Simulation summary

Sr2NdPaS6 (P21/c) by r2SCAN+rVV10 → electron mass (along a) 34 m_e